| Compound | Symmetry | System | Theory | Remark | Result |
|---|---|---|---|---|---|
| N on Si's site with added H near the interface of Si3N4 on Si(001) | - | 2.1 Å into the Si from interface 1 | HISS | one site in one model; one charge is only metastable; includes a wider rearrangement of the stack; the same calculation in HSE06 missed its lab check | transition level above valence band of Si (+2/0) -0.23 eV; transition level above valence band of Si (+1/0) -0.56 eV |
| amorphous oxide with a metal composition of In:Ga:Zn = 5:1:3 | - | O atom (bonded to 4 In and 1 Zn at 2.03 to 2.49 Å), undefected host, quenched structure no. 6 | LAK on r2SCAN geometries | such values missed their lab check; a learned potential made the glass | quadrupole coupling C_Q of ¹⁷O -2.15 MHz |
| ligand redistribution Nb(CH₃)₃Cl₂(g) + Zn(C₂H₅)₂(g) → Nb(C₂H₅)(CH₃)₃Cl(g) + Zn(C₂H₅)Cl(g) | - | - | PW6B95-D3(BJ)//ωB97X-D3(BJ) | not checked against measurements; DFT didn't confirm the whole path; the saddle lies below the separated products; a lower saddle may exist; part of the path wasn't followed, so the barrier may be higher | transition-state enthalpy at 298 K (relative to the separated reactants, singlet path) 11.0 kJ/mol |
| Y₂O₃(111) (bixbyite, fluorinated, 3.1 bridging F/nm²) | - | etch step *YF + *O + HF(g) + HF(g) → *YF-F + *O-H + HF(g) (HF splitting its H-F bond over YF and O, with a second HF as the proton's relay), at a site with one Y that starts bonded to O at 2.21, O at 2.27, O at 2.30, O at 2.32, O at 2.34 and F at 2.40 Å, 1.94 nm² cell | r2SCAN+rVV10 | - | change in the cell's outward dipole (after the step, with any gaseous product gone, from the surface before the step) -0.26 e Å |
| *Al(CH₃)₂Cl decomposition to *Al(CH₃)Cl + *CH₃ over the Al-terminated (110) facet of Al₃Ta already covered by 15.1 F adatoms per nm² | - | lateral cell area: 1.4 nm² | optB88-vdW//rev-vdW-DF2 | the same calculation in rev-vdW-DF2 missed its lab check on clean surfaces' barriers; the surface itself rearranges; the layer rearranges into a lower form than its reference; the layer has a lower arrangement that the search missed; the saddle has no imaginary mode on a rigid slab; counts from the reactant's rearranged layer; the search may have missed a lower arrangement of the layer; may include a further rebuilding of the surface | activation barrier from the adsorbed reactant 2.07 eV |
| Ga dangling bond backed by two As atoms and one O atom near the Al₂O₃ interface with the cation-terminated (001) face of In₀.₅Ga₀.₅As | - | 0.5 Å into the In0.5Ga0.5As from interface 2, the lower cation-terminated (001) face of In0.5Ga0.5As against Al2O3, total charge 0, reaction: Ga-F + H2O → Ga-OH + HF | HISS | one path at one site in one model; an end point may not be fully relaxed; the climb out of an intermediate well exceeds this barrier; more than one step, with one saddle converged; the path dips below its start; not checked against measurements | forward barrier 0.50 eV |
| dissociation of Mo(NH)(PF₃)₂* into Mo(NH)(PF₃)* and PF₃* on Mo/N-terminated β-Mo₂N(001) | - | - | rev-vdW-DF2 | this method missed its lab check; only an estimate, as no saddle converged | activation barrier from the adsorbed reactant 0.46 eV |
| solution-phase reaction Si(CH₃)₂(OSiH₃)(CH₂CH₂CF₃) + H₃PO₄ → Si(CH₃)₂(CH₂CH₂CF₃)(OP(O)(OH)₂) + SiH₃(OH) (solvent: water) | - | 1 mol dm⁻³ in pure water, undissociated forms, no explicit solvent | ωB97M-V/C-PCM//B3LYP-D4 | checked against only a few measurements | Gibbs energy of reaction at 25 °C 11.4 kJ/mol |
| ferroelectric lithium tantalate | - | hafnium at the lithium position | DD-RSH-CAM | spin-orbit coupling matters here, and is left out; less sure for a partly filled d or f shell | transition level below conduction band (+3/+2) 0.56 eV |
| In-Ga-O in the amorphous phase (In:Ga at. ratio 2:1) | - | In atom (bonded to 6 O; 2.80 Å from the defect) at interstitial H (charge -1; as a hydroxyl; nearest metals Ga at 2.4 Å, In at 2.7 Å, In at 2.8 Å, Ga at 2.8 Å and In at 3.0 Å) | LAK on r2SCAN geometries | such values missed their lab check, which had only other elements; a learned potential made the glass; it may ionize in a larger cell; metals trap two of the electrons, and in HSE06 such forms are almost never as stable as charge +1 | quadrupole coupling C_Q of ¹¹⁵In 70 MHz |
| cristobalite-like GeSe2 | I-42d | Ni on Ge's site | r2SCAN+rVV10 | this charge state isn't settled | distance from the Ni atom to its nearest neighbour, Se (charge +1) 2.27 Å; displacement of the Ni atom from the lattice site (charge +1) 0.03 Å; distance from the Ni atom to its nearest neighbour, Se (charge 0) 2.27 Å; displacement of the Ni atom from the lattice site (charge 0) 0.05 Å |
| bare Ir(111) | - | band of the symmetric N-C stretch of CH3 bonded to N (one mode per cell) at the reacting site after the step SiMe3* → SiMe2* + Me* (earlier: SiMe3(NMe2) dissociates at its bond to NMe2), 1.0 nm² cell | DFT (PBEsol) | the product may have lower forms | mean length of the stretching bonds 1.463 Å |
| α-alumina | - | germanium at the aluminum position, net magnetization 0 μB (q = +1), 1 μB (q = 0) | DFT (r2SCAN) | one charge is never the lowest (negative U); such energies were too low in their lab check | vertical photoionization energy (electron release from charge 0) 4.05 eV; vertical emission energy if radiative (hole capture at charge 0) 3.10 eV |
| a 5-layer stack of H-MoTe2 in AbA BcB CaC BcB AbA stacking | - | sites lettered from the bottom, anions in capitals | r2SCAN+rVV10 | not checked against measurements | valence band maximum relative to the vacuum above (at Γ) -4.914 eV; share of the valence band maximum on layer 1 from the bottom 3 %; share of the valence band maximum on layer 2 from the bottom 24 %; share of the valence band maximum on layer 3 from the bottom 48 %; share of the valence band maximum on layer 4 from the bottom 24 %; share of the valence band maximum on layer 5 from the bottom 3 % |
| gaseous GeO2 | - | name: germanium dioxide | binary-encounter-Bethe (BEB) theory on G0W0 levels//ωB97X-D3(BJ) | not checked against measurements | total electron-impact ionization cross section at 200 eV 5.06 Å²; total electron-impact ionization cross section at 500 eV 3.09 Å²; total electron-impact ionization cross section at 1000 eV 1.90 Å² |
| tetragonal SrTiO3 | I4/mcm | Os on Ti's site, charge -1, spin 1/2, about C4h symmetry, nucleus: O with 2 Ti at 1.93 to 1.99 Å and 2 Sr at 2.68 to 2.69 Å, 4.46 Å from the atom with the most spin, mean of 4 alike | hybrid DFT (HSE06) | some of the distortion may be the host's own | principal ¹⁷O hyperfine value (smallest in size) 0.05 MHz; principal ¹⁷O hyperfine value (middle in size) 0.09 MHz; principal ¹⁷O hyperfine value (largest in size) -1.71 MHz; core-polarization part of the isotropic ¹⁷O hyperfine coupling 0.35 MHz |